formula, system, method, remark, site-projected s spin magnetisation (PAW sphere) [electrons], p component of the local spin magnetization in the PAW sphere [electrons]
a-InGaZnO4 cooled at a rate of 270 × 10¹² K/s, "O atom (neighbours Ga at 1.87 Å (which has 4 O), Zn at 1.95 Å (4 O), Zn at 1.95 Å (3 O), Zn at 2.22 Å (5 O); 3.2 Å from the defect) at an O vacancy (charge +1; the missing O was bonded to 1 In and 2 Zn; nearest metals Zn at 1.9 Å, Zn at 2.0 Å, In at 2.7 Å, Ga at 3.6 Å and Zn at 3.6 Å)", LAK on r2SCAN geometries, a learned potential made the glass; this form is never the stable one in HSE06, 0.004, 0.028